Relaxed structures from a DFT study of Cd on Ga's site next to Te on P's site in GaP (F-43m)

They can include metastable forms, forms that only their symmetry keeps from distorting, and reference structures, such as a clean host or a free molecule. Many lattices were held, and may come from another functional. Learned potentials proposed many of the starting structures, and made any amorphous part.

A supercell with the defect (1 Cd, 107 Ga, 107 P and 1 Te atoms), relaxed in r2SCAN:
216
Lattice="0 0 16.3558 0 16.3559 0 -16.3559 0 0" pbc="T T T"
Ga -5.466 -0.001 0.001
Ga -13.592 2.765 0.026
Ga -13.627 8.174 -0.002
Ga -0.002 10.891 0.001
P -9.543 1.366 1.362
P -4.123 1.405 1.351
P -12.229 4.127 1.369
P -6.831 4.107 1.359
P -1.363 4.093 1.363
P -14.99 6.814 1.362
P -9.531 6.825 1.365
P -4.092 6.817 1.363
P -12.249 9.525 1.359
P -6.832 9.525 1.368
P -1.362 9.53 1.361
P -14.951 12.233 1.351
P -4.139 12.217 1.367
P -9.54 12.264 1.363
Te -1.408 14.947 1.409
P -12.263 14.993 1.362
P -6.826 14.995 1.361
P -14.882 1.474 1.472
Ga -13.59 0.023 2.743
Ga -8.184 0.006 2.729
Ga -10.898 2.733 2.73
Ga -16.333 2.767 2.744
Ga -5.479 2.754 2.729
Ga -13.623 5.459 2.73
Ga -8.182 5.46 2.73
Ga -2.724 5.454 2.724
Ga -16.351 8.172 2.729
Ga -10.896 8.174 2.73
Ga -5.452 8.176 2.727
Ga -13.603 10.877 2.729
Ga -8.18 10.904 2.727
Ga -2.721 10.888 2.721
Ga -10.903 13.632 2.724
Ga -5.468 13.635 2.721
Ga -2.884 0.146 2.883
Ga -16.21 13.472 2.883
P -12.235 1.368 4.119
P -6.822 1.369 4.093
P -1.352 1.405 4.123
P -14.988 4.122 4.119
P -9.537 4.096 4.094
P -4.091 4.095 4.091
P -12.26 6.819 4.094
P -6.814 6.818 4.091
P -1.363 6.817 4.092
P -14.987 9.534 4.093
P -9.538 9.542 4.091
P -4.09 9.541 4.09
P -1.367 12.217 4.139
P -12.261 12.265 4.091
P -6.816 12.266 4.09
P -14.952 15.004 4.123
P -9.54 14.993 4.091
P -4.139 14.989 4.138
Ga -10.885 0.004 5.469
Ga -5.488 0.008 5.488
Ga -0.002 -0.001 5.465
Ga -13.624 2.732 5.454
Ga -8.181 2.733 5.457
Ga -2.729 2.754 5.479
Ga -16.352 5.472 5.469
Ga -10.903 5.453 5.455
Ga -5.454 5.456 5.454
Ga -13.623 8.175 5.457
Ga -8.177 8.179 5.453
Ga -2.727 8.176 5.452
Ga -16.348 10.868 5.488
Ga -10.9 10.902 5.454
Ga -5.452 10.905 5.451
Ga -13.603 13.627 5.479
Ga -8.18 13.629 5.452
Ga -2.721 13.634 5.468
P -14.989 1.367 6.817
P -9.533 1.37 6.825
P -4.094 1.369 6.822
P -12.263 4.093 6.819
P -6.815 4.094 6.815
P -1.359 4.106 6.831
P -14.986 6.823 6.826
P -9.539 6.817 6.816
P -4.091 6.818 6.814
P -12.262 9.541 6.815
P -6.814 9.542 6.813
P -1.368 9.524 6.832
P -14.987 12.262 6.822
P -9.538 12.265 6.814
P -4.09 12.266 6.815
P -12.249 14.997 6.83
P -6.832 14.988 6.831
P -1.361 14.995 6.825
Ga -13.627 0.002 8.182
Ga -8.182 0.004 8.181
Ga -2.729 0.006 8.184
Ga -10.905 2.73 8.181
Ga -5.457 2.733 8.18
Ga 0.001 2.729 8.182
Ga -13.626 5.451 8.181
Ga -8.179 5.454 8.179
Ga -2.73 5.46 8.182
Ga -16.352 8.174 8.181
Ga -10.902 8.177 8.179
Ga -5.453 8.179 8.177
Ga -13.623 10.899 8.18
Ga -8.177 10.903 8.177
Ga -2.727 10.904 8.179
Ga -16.35 13.627 8.184
Ga -10.896 13.626 8.182
Ga -5.452 13.629 8.179
P -12.265 1.367 9.541
P -6.826 1.37 9.532
P -1.363 1.366 9.542
P -14.989 4.091 9.541
P -9.542 4.092 9.541
P -4.094 4.096 9.537
P -12.264 6.814 9.541
P -6.816 6.817 9.539
P -1.365 6.824 9.531
P -14.986 9.53 9.532
P -9.539 9.54 9.539
P -4.091 9.542 9.538
P -12.26 12.262 9.537
P -6.814 12.265 9.538
P -1.363 12.264 9.539
P -14.99 14.993 9.542
P -9.531 14.991 9.531
P -4.092 14.993 9.539
Ga -16.352 0.004 10.906
Ga -10.885 0.002 10.884
Ga -5.47 0.004 10.884
Ga -13.633 2.723 10.909
Ga -8.181 2.73 10.905
Ga -2.73 2.733 10.898
Ga -10.905 5.451 10.905
Ga -5.455 5.453 10.902
Ga 0.002 5.471 10.884
Ga -13.626 8.175 10.905
Ga -8.179 8.177 10.902
Ga -2.73 8.174 10.895
Ga -16.352 10.886 10.884
Ga -10.902 10.901 10.902
Ga -5.454 10.902 10.899
Ga -13.622 13.625 10.897
Ga -8.182 13.626 10.895
Ga -2.724 13.631 10.902
P -4.119 1.369 12.234
P -1.369 4.127 12.229
P -1.359 9.525 12.249
P -14.987 12.237 12.234
P -12.229 14.987 12.228
P -6.831 14.997 12.249
P -14.993 1.362 12.274
P -9.542 1.367 12.265
P -12.268 4.088 12.267
P -6.819 4.093 12.263
P -14.989 6.814 12.265
P -9.542 6.814 12.264
P -4.094 6.819 12.26
P -12.263 9.537 12.263
P -6.815 9.541 12.261
P -9.537 12.262 12.26
P -4.092 12.265 12.26
P -1.363 14.993 12.263
Ga -8.182 0.002 13.626
Ga -2.745 0.023 13.588
Ga -10.91 2.723 13.633
Ga -5.455 2.732 13.624
Ga -0.026 2.764 13.591
Ga -13.633 5.446 13.633
Ga -8.181 5.451 13.626
Ga -2.73 5.458 13.622
Ga -10.905 8.175 13.626
Ga -5.457 8.175 13.623
Ga 0.001 8.174 13.627
Ga -13.624 10.902 13.624
Ga -8.181 10.899 13.622
Ga -2.729 10.877 13.602
Ga -16.333 13.612 13.588
Ga -10.898 13.625 13.622
Ga -5.479 13.627 13.602
Ga -13.591 16.329 13.591
P -1.474 1.476 14.88
P -14.882 14.884 14.881
P -12.275 1.363 14.993
P -6.817 1.367 14.989
P -14.993 4.082 14.993
P -9.542 4.091 14.989
P -4.119 4.122 14.987
P -12.265 6.814 14.989
P -6.826 6.823 14.985
P -1.363 6.814 14.99
P -14.989 9.539 14.989
P -9.533 9.53 14.985
P -4.094 9.534 14.986
P -12.235 12.237 14.987
P -1.352 12.233 14.951
P -6.822 12.263 14.986
P -9.543 14.994 14.989
P -4.124 15.005 14.951
Cd -16.162 0.198 16.158
Ga -2.884 13.473 16.209
Ga -2.745 2.768 16.333
Ga -5.488 10.868 16.347
Ga -13.59 13.613 16.333
Ga -8.184 13.627 16.35
Ga -10.907 0.004 16.351
Ga -8.182 2.729 16.354
Ga -16.352 5.45 16.352
Ga -10.885 5.472 16.354
Ga -5.47 5.472 16.352
Ga -8.182 8.175 16.351
Ga -2.729 8.172 16.35
Ga -10.885 10.887 16.352

A supercell with the defect (108 Ga, 107 P and 1 Te atoms, charge +1), relaxed in r2SCAN:
216
Lattice="0 0 16.3558 0 16.3559 0 -16.3559 0 0" pbc="T T T"
Ga -13.628 8.176 -0.001
P -1.353 9.502 1.325
P -14.955 12.257 1.325
P -4.128 12.278 1.324
P -1.374 15.031 1.324
P -14.989 1.369 1.359
P -9.541 1.365 1.36
P -4.091 1.367 1.36
P -12.265 4.089 1.36
P -6.817 4.089 1.36
P -1.363 4.089 1.36
P -14.991 6.812 1.361
P -9.541 6.813 1.36
P -4.092 6.809 1.359
P -12.264 9.539 1.361
P -6.821 9.537 1.359
P -9.541 12.267 1.36
P -12.261 14.996 1.359
P -6.819 14.995 1.36
Ga -2.888 10.743 2.564
Ga -16.195 13.791 2.565
Ga -13.599 0.031 2.718
Ga -8.182 0.004 2.724
Ga -2.723 0.022 2.729
Ga -16.351 2.733 2.721
Ga -10.897 2.733 2.722
Ga -5.456 2.73 2.724
Ga -13.626 5.448 2.724
Ga -8.185 5.445 2.722
Ga -2.731 5.445 2.721
Ga -5.483 8.147 2.718
Ga -10.9 8.174 2.724
Ga -0.003 8.156 2.73
Ga -13.608 10.907 2.729
Ga -8.184 10.899 2.721
Ga -10.897 13.635 2.721
Ga -5.474 13.627 2.729
P -12.252 1.378 4.093
P -6.83 1.378 4.084
P -1.363 1.375 4.089
P -14.99 4.089 4.089
P -9.541 4.089 4.089
P -4.091 4.089 4.089
P -12.252 6.8 4.085
P -6.83 6.801 4.093
P -1.363 6.803 4.089
P -14.954 9.502 4.079
P -9.541 9.538 4.089
P -4.127 9.502 4.099
P -12.254 12.267 4.089
P -6.827 12.267 4.089
Te -1.362 12.266 4.089
P -14.954 15.031 4.099
P -9.541 14.995 4.089
P -4.127 15.031 4.078
Ga -0.003 0.021 5.449
Ga -2.723 8.156 5.449
Ga -5.473 10.907 5.449
Ga -13.608 13.627 5.449
Ga -10.9 0.003 5.454
Ga -5.483 0.031 5.459
Ga -13.626 2.73 5.454
Ga -8.185 2.733 5.456
Ga -2.731 2.733 5.457
Ga -16.351 5.445 5.457
Ga -10.897 5.445 5.456
Ga -5.455 5.448 5.454
Ga -13.598 8.146 5.46
Ga -8.182 8.174 5.454
Ga -10.897 10.899 5.457
Ga -8.185 13.635 5.457
Ga -16.195 10.743 5.613
Ga -2.887 13.791 5.612
P -14.991 1.366 6.817
P -9.541 1.365 6.817
P -4.093 1.369 6.818
P -12.265 4.088 6.817
P -6.817 4.09 6.817
P -1.363 4.089 6.817
P -14.989 6.809 6.819
P -9.54 6.813 6.817
P -4.091 6.812 6.817
P -12.26 9.537 6.819
P -6.818 9.539 6.817
P -9.541 12.267 6.817
P -12.264 14.995 6.817
P -6.821 14.997 6.818
P -1.373 9.502 6.854
P -14.954 12.277 6.854
P -4.127 12.257 6.853
P -1.353 15.031 6.853
Ga -13.628 0.002 8.18
Ga -8.182 0.005 8.183
Ga -2.734 0.031 8.209
Ga -16.354 2.73 8.181
Ga -10.903 2.726 8.181
Ga -5.457 2.73 8.183
Ga -13.624 5.447 8.183
Ga -2.727 5.448 8.181
Ga -8.178 5.451 8.181
Ga -16.348 8.146 8.209
Ga -10.899 8.172 8.183
Ga -5.453 8.176 8.18
Ga -13.598 10.896 8.209
Ga -8.182 10.902 8.181
Ga -2.723 10.907 8.199
Ga -10.9 13.631 8.181
Ga -5.483 13.638 8.209
Ga -0.003 13.627 8.199
P -12.267 1.363 9.541
P -6.817 1.365 9.543
P -14.99 4.088 9.543
P -9.541 4.089 9.542
P -4.091 4.089 9.543
P -12.265 6.813 9.543
P -6.815 6.815 9.541
P -14.989 9.537 9.547
P -9.54 9.538 9.543
P -4.091 9.539 9.544
P -14.991 14.995 9.544
P -9.541 14.995 9.543
P -4.093 14.997 9.547
P -1.359 1.377 9.555
P -1.367 6.8 9.556
P -12.252 12.271 9.556
P -6.83 12.263 9.555
P -1.363 12.267 9.553
Ga -16.354 0.003 10.908
Ga -10.904 0.003 10.904
Ga -5.457 0.005 10.908
Ga -13.627 2.726 10.904
Ga -8.179 2.727 10.905
Ga -2.73 2.733 10.911
Ga -16.352 5.445 10.911
Ga -10.902 5.45 10.905
Ga -5.455 5.452 10.904
Ga -13.624 8.172 10.909
Ga -8.178 8.175 10.904
Ga -2.727 8.174 10.908
Ga -16.351 10.899 10.911
Ga -10.897 10.9 10.911
Ga -5.455 10.902 10.908
Ga -13.626 13.631 10.908
Ga -8.185 13.634 10.911
Ga -2.731 13.635 10.91
P -14.99 1.365 12.266
P -9.541 1.364 12.267
P -4.091 1.365 12.267
P -12.266 4.089 12.267
P -6.816 4.089 12.267
P -1.363 4.089 12.267
P -14.99 6.813 12.268
P -9.541 6.814 12.267
P -4.091 6.813 12.266
P -12.265 9.538 12.268
P -6.817 9.538 12.266
P -1.363 9.538 12.267
P -14.99 12.267 12.267
P -9.541 12.267 12.267
P -4.091 12.267 12.267
P -12.265 14.995 12.266
P -6.817 14.995 12.267
P -1.363 14.995 12.267
Ga -13.625 0.005 13.625
Ga -8.178 0.003 13.629
Ga -2.728 0.003 13.625
Ga -16.352 2.733 13.623
Ga -10.903 2.727 13.628
Ga -5.455 2.727 13.629
Ga -2.73 5.445 13.623
Ga -13.627 5.451 13.629
Ga -8.179 5.451 13.628
Ga -16.354 8.174 13.626
Ga -10.903 8.175 13.629
Ga -5.457 8.173 13.625
Ga -13.626 10.902 13.626
Ga -8.185 10.9 13.623
Ga -2.731 10.899 13.623
Ga -16.351 13.635 13.623
Ga -10.897 13.634 13.623
Ga -5.456 13.632 13.625
P -12.265 1.365 14.991
P -6.815 1.364 14.992
P -1.367 1.378 14.978
P -14.99 4.09 14.991
P -9.541 4.089 14.992
P -4.091 4.089 14.99
P -12.267 6.815 14.993
P -6.817 6.813 14.991
P -1.359 6.8 14.978
P -14.991 9.539 14.99
P -9.541 9.538 14.991
P -4.093 9.537 14.987
P -12.252 12.263 14.978
P -6.83 12.271 14.978
P -1.363 12.267 14.98
P -14.989 14.997 14.987
P -9.541 14.996 14.99
P -4.091 14.996 14.989
Ga -16.349 0.031 16.325
Ga -2.733 8.147 16.324
Ga -5.483 10.897 16.325
Ga -0.003 10.907 16.335
Ga -13.599 13.637 16.325
Ga -2.723 13.627 16.334
Ga -10.9 0.005 16.351
Ga -5.454 0.002 16.354
Ga -13.625 2.73 16.351
Ga -8.178 2.727 16.353
Ga -2.728 2.731 16.352
Ga -16.354 5.448 16.352
Ga -5.457 5.448 16.351
Ga -10.904 5.452 16.353
Ga -8.182 8.173 16.351
Ga -10.9 10.902 16.352
Ga -8.182 13.632 16.352
